DFT results

Crystal & Symmetry & System & Functional & Remark & Result \\
\hline
O-vacancy defect near the interface of an amorphous SiO$_2$ film on amorphous InGaZnO$_4$ & - & a-InGaZnO$_4$ side, 3.1 Å from interface 2, local coordination 1 Ga + 1 In + 1 Zn, Fermi level at the valence band maximum of a-InGaZnO$_4$, O$_2$ molecule reference & HISS & one site in one model; not converged with the cell's size; a lower structure may be missing; not checked against measurements & formation energy (charge +2) -2.04 eV \\
Cl in place of one Si atom in the top plane of the Si-terminated hexagonal MoSi2(10-11) surface & - & relaxed Cl position: off-site & rev-vdW-DF2 & metastable, as the impurity lies lower away from the site & height of Cl above the clean surface's top atoms 1.02 Å; displacement of Cl from the lattice site 2.18 Å; distance from Cl to the nearest Si 2.23 Å; distance from Cl to the nearest Mo 2.60 Å; Bader charge of Cl -0.66 e; largest displacement of a host atom 0.20 Å \\
InGaZnO$_4$ in the amorphous phase & - & Zn atom (neighbours O at 1.95, 1.95, 1.98 and 2.02 Å; nearest metal In at 2.97 Å; 3.88 Å from the defect) at interstitial H (charge +1; as a hydroxyl; nearest metals Zn at 2.3 Å, Zn at 2.6 Å, Zn at 2.6 Å, Zn at 2.7 Å and Ga at 2.8 Å) & r²SCAN & not checked against measurements; a learned potential made the glass; without the cell's charged background, about 0.2 eV higher per unit of positive charge; with the core hole its sign may differ & initial-state Zn 1s binding-energy shift (relative to its element's mean in the defect-free film) 0.23 eV; initial-state Zn 1s binding-energy shift (relative to the same atom without the defect) -0.26 eV \\
reaction Al(N(CH3)2)2I* → Al(N(CH3)2)I* + N(CH3)2* on Al-terminated θ-CuAl2(001) & - & - & rev-vdW-DF2 & this method missed its lab check & activation barrier from the adsorbed reactant 0.93 eV; energy of the transition state relative to the gas-phase reactant -1.92 eV \\
polar orthorhombic HfO$_2$ whose cation sites are 3.12% Y and 3.12% Gd, with 1.56% of the O sites vacant to compensate & - & fully relaxed, one Hf$_{30}$YGdO$_{63}$ SQS, uniform shift-across (SA) switching path through Pbcm, O passing through the cation planes & DFT-LDA & the same calculation in r2SCAN+rVV10 missed its lab check; real films switch at far lower fields & intrinsic coercive field from the path's steepest slope (forward) 19.0 MV/cm; intrinsic coercive field from the path's steepest slope (backward) 18.8 MV/cm \\
gas-phase dissociative ionization e⁻ + SiCl2(OSiMe3) → SiCl2⁺ + OSiMe3 + 2 e⁻ & - & - & PBE0-D3(BJ)//ωB97X-D3(BJ) & not checked against measurements & thermochemical threshold energy at 0 K 13.36 eV \\
adsorbed Cu cluster of size n = 4 on an isolated MoS$_2$ monolayer with a 1/16 fraction of S vacancies in its top S plane & - & most stable of the structures adsorbed flat & r²SCAN+rVV10 & the flat form isn't level & shortest Cu-Cu distance within the cluster 2.30 Å; shortest distance to a surface S atom 2.24 Å; net Bader charge on the cluster 0.72 e; net Hirshfeld spin moment on the cluster 0.2 μB; adhesion energy against the free cluster frozen in this shape (positive if bound) 5.65 eV \\
Zn(acac)2 adsorbed on bare Cu(111) & - & coverage 0.67 per nm², intact & r²SCAN+rVV10 & - & deformation energy of the surface 0.21 eV; deformation energy of the adsorbate 1.72 eV; interaction energy of the deformed adsorbate and surface -3.76 eV; nonlocal dispersion term of the adsorption energy -1.18 eV \\
c-C(CHCH)CCHCHCH/Rh(211) & - & - & optB88-vdW//rev-vdW-DF2 & the same calculation in rev-vdW-DF2 missed its lab check & formation energy (against CH4(g) and H2(g)) 6.32 eV \\
RhAl & Pm-3m & free-standing 1.12 nm thick (111) film, 13 atomic layers, both faces Al-terminated & r²SCAN & not checked against measurements & excess energy over the bulk crystal (0 K, surplus atoms referred to Al metal) 0.243 eV/atom; excess energy per nominal surface area (0 K, surplus atoms referred to Al metal) 1.65 J/m² \\
the reaction BO* → B* + O* on Ir(211) & - & - & harmonic transition-state theory on r²SCAN+rVV10//rev-vdW-DF2 & the same calculation in rev-vdW-DF2 missed its lab check on barriers; the barrier may be too low, as DFT didn't follow the whole path & log10 of the forward rate constant in s⁻¹ (200 °C) -3.7; log10 of the forward rate constant in s⁻¹ (300 °C) -0.8; log10 of the forward rate constant in s⁻¹ (400 °C) 1.1; log10 of the backward rate constant in s⁻¹ (300 °C, per site at unit coverages) 0.3 \\
helium–hafnium neutral-atom pair in isolation & - & different orbitals for different spins, lowest state found & scalar-relativistic CCSD(T) & unlike r2SCAN's & net number of unpaired spins (0.1 Å apart) 4; net number of unpaired spins (0.125 Å apart) 4; net number of unpaired spins (0.15 Å apart) 4; net number of unpaired spins (0.2 Å apart) 4; net number of unpaired spins (0.4 Å apart) 2 \\
F-covered Nb(110) (7.3 F atoms per nm² on the terrace) & - & etch step *NbO + *F → NbOF(g) (the Nb is an adatom, and takes F from the terrace), cell area 1.23 nm² & transition-state theory on r²SCAN+rVV10 & not checked against measurements; the products lie above the transition state & log10 of the rate constant of crossing the barrier in s⁻¹ (25 °C) 5.8; log10 of the rate constant of crossing the barrier in s⁻¹ (250 °C) 8.9; log10 of the rate constant of crossing the barrier in s⁻¹ (600 °C) 10.6 \\
a 3-atom Pt cluster on bare β-Mo2N(001) & - & lowest form found, unreacted with the surface & RPBE & the same calculation in r2SCAN+rVV10 missed its lab check; rests on an intact structure that is metastable against reacting with the surface; the flat form isn't level & binding energy per atom against isolated adatoms (positive if bound) -0.29 eV; energy to detach one atom as an isolated adatom 0.68 eV; energy per atom relative to the bulk metal -0.01 eV; binding energy per atom against free atoms (positive if bound) 4.84 eV \\
AlSb & No. 216 & As substituting for Al at an intrinsic stacking fault (ISF) on (111), defect charge 0, its bulk site taken as zero & PBEsol on rescaled r²SCAN geometries (VASP) & not checked against measurements & site energy (0.5 Å from the fault's middle towards the cation face, in hexagonal stacking) -0.129 eV; site energy (3.1 Å from the fault's middle towards the anion face, in hexagonal stacking) -0.028 eV \\
carbon interstitial at the asymmetric Σ33 grain boundary ($\bar{2}$ $\bar{1}$3 5)/($\bar{3}$ $\bar{3}$ 2) in body-centered cubic molybdenum, 33.6° misorientation & - & ML-potential energy ranking 1 of 76 (1 = lowest energy), solute loading 0.72 atoms per nm² & RPBE & not checked against measurements & segregation energy from its most stable site in bulk Mo (negative if bound) -2.02 eV \\
the reaction Al(C2H5)I* → Al(C2H5)* + I* on Al-terminated Al3Ta(110) & - & - & optB88-vdW//rev-vdW-DF2 & the same calculation in rev-vdW-DF2 missed its lab check; the saddle has no imaginary mode on a rigid slab; the top lies below the separated reactants or products & activation barrier from the adsorbed reactant 0.31 eV \\
Sn(NMe2)4 adsorbed on Si(111), with one H on each top Si atom & - & undissociated, 0.87 molecules/nm² & r²SCAN+rVV10 & - & shortest nonbonded distance from adsorbate H to surface H 2.42 Å \\
freestanding Hf$_{0.5}$Zr$_{0.5}$O$_2$ membrane with (100) faces and 8 cation layers, derived from the tetragonal P42/nmc polymorph & - & indexed using lattice parameters 3.6, 3.6 and 5.2 Å, Hf planes alternating with Zr planes, 3 O-to-NH exchange(s) per 37 Å² on each of the two surfaces & r²SCAN on r²SCAN+rVV10 geometries & not checked against measurements; it may have no barrier to the lower form; rough, as the bare film leaves this phase; only metastable & energy change from the bare film (per O replaced by NH, taking up NH3 and giving off H2O, negative if favorable) 1.164 eV \\
initially bare AlN(10-10), after adsorbing 13.0 F per nm² & - & reaction HF(g) → F(surface) + 1/2 H2(g), 0.93 nm² cell & RPBE//r²SCAN+rVV10 & not checked against measurements; a rebuilt layer, which a real surface needn't reach; not fully relaxed & mean reaction energy (from zero up to this coverage) -0.97 eV \\
SiO$_2$/Si(001) (model 2) & - & Si atom (bonded to 1 H at 1.49 Å, 1 O at 1.64 Å and 2 Si at 2.32 to 2.47 Å; bonded to the added H; 1.5 Å into the Si from the interface) at interstitial H (charge 0; spin moment 1 μB; 1.9 Å into the Si from the interface) in a stack & HSE06 ΔSCF & atoms' shifts narrowly missed their lab check; one small model of the interface; the mean of any spin-split line; the frozen core made Si's shifts 12% too large in test molecules & core-level Si 2p binding-energy shift (relative to the same atom without the defect) -0.20 eV \\
PbZrO$_3$ & No. 55 & point defect $\mathrm{Au_{Zr}}$ & r²SCAN & - & distance from the Au atom to its nearest neighbour, O (charge +1) 2.01 Å; displacement of the Au atom from the lattice site (charge +1) 0.09 Å; distance from the Au atom to its nearest neighbour, O (charge -1) 2.02 Å; displacement of the Au atom from the lattice site (charge -1) 0.07 Å; distance from the Au atom to its nearest neighbour, O (charge -3) 2.01 Å; displacement of the Au atom from the lattice site (charge -3) 1.10 Å \\
fluorinated α-Al$_2$O$_3$ (0001) surface, bridging F density 15.3 nm⁻², following replacement of 4.4 O nm⁻² at 2 F per O & - & cell area 1.37 nm² & rev-vdW-DF2//r²SCAN+rVV10 & a rebuilt layer, which a real surface needn't reach & shift of the vacuum level from the unmodified surface (against the potential deep in the slab) 0.90 eV \\
gas-phase dissociation In(CH2Ph)Cl2⁻ → In(CH2Ph)Cl + Cl⁻ & - & - & ωB97M-V//ωB97X-D3(BJ) & not checked against measurements & dissociation energy at 0 K 2.10 eV \\
gaseous In(NMe2)(OiPr)2 & - & - & PBE0-D3(BJ) & - & In-N distance (centre to ligand) 2.001 Å; In-O distance (centre to ligand) 1.986 Å; intrinsic atomic orbital charge on the central In 1.19 e; Bader charge on the central In 1.74 e \\
4H-SiC & No. 186 & point defect $\mathrm{Ni_{Si}}$, 4H phase, 1×10²⁰ defects/cm³ on Si h sites, -1 charge state, spin moment 3 μ$_B$ each, excluding scattering by free carriers, isotropic average & r²SCAN + T-matrix and Boltzmann transport & this method missed its lab check on dopants that give free carriers; the defect's scattering is probably a little low; leaves out scattering by the defect's spin or reorientation & lattice thermal conductivity at 200 K 398 W/(m K); lattice thermal conductivity at 400 K 155 W/(m K); lattice thermal conductivity at 600 K 103 W/(m K) \\
substitutional F on the O site in amorphous In-Ga-O (In:Ga = 1:2) & - & at an O site originally bonded to Ga at 1.79 Å, Ga at 1.83 Å & r²SCAN & a learned potential made the glass; not checked against measurements; one site in one model & reaction energy of filling the O vacancy (negative if favourable) (from ½F2, charge 0 when empty and +1 when filled, Fermi level at the conduction band minimum) -3.70 eV; reaction energy of filling the O vacancy (negative if favourable) (from ½F2, charge +2 when empty and +1 when filled, Fermi level at the conduction band minimum) -5.68 eV \\
clean W(110) & - & Mo(CO)6 adsorbed on a full inhibitor layer of methanesulfonic acid (bound by MeSO3H → CH3SO3* + ½ H2; 6.1 per nm²), less one molecule per cell,, supercell area of 1.48 nm² & r²SCAN+rVV10 & not checked against measurements; the reference layer relaxed to a lower form & molecular adsorption energy (negative if bound) -0.41 eV \\
molecular O$_2$ at an interstitial site in a-In-Ga-O (In:Ga atomic ratio 1:5) & - & site beside a cavity, triplet O$_2$ when q = 0, no metal–O bond at either end, n-type limit with E$_F$ at the CBM, vs. O$_2$ gas & HSE & a learned potential made the glass; not checked against measurements, and a related check on crystals missed; without dispersion; one site in one model & formation energy (charge 0) 0.93 eV; formation energy (charge -1) -0.15 eV \\
W_2 supported on α-cristobalite SiO$_2$(101) at a surface NH$_2$ coverage of 4.9 nm⁻² & - & - & r²SCAN+rVV10 & the surface is metastable, as it has a lower form; this method missed its lab check; reactions weren't searched for, so a lower one may exist & energy of a form that breaks surface bonds, relative to the lowest intact form -1.41 eV \\
GaN(10$\bar{1}$0) clean surface & - & reaction NH3(g) → NH2* + H* (dissociative adsorption; NH2 goes to the Ga atom and H to the N atom) at two bonded surface atoms (bare Ga and bare N), surface supercell of 1.32 nm² & rev-vdW-DF2//r²SCAN+rVV10 & not checked against measurements; a state may be no true minimum & reaction energy (from the separated reactants to the product) -1.76 eV \\
fcc Cu(111) / one sheet of graphene / hcp Ru(0001) junction & - & from the bottom layer upward, supercells of 16:16:13 surface cells, maximum applied strain 1.8%, layer-to-layer rotations of 0° then 14° in the close-packed rows, zigzag rows for the sheet & r²SCAN+rVV10 & the same calculation in r2SCAN missed its lab check; an idealized interface & work of adhesion (between the lower Cu and the graphene) 0.69 J/m²; work of adhesion (between the graphene and the upper Ru) 1.07 J/m² \\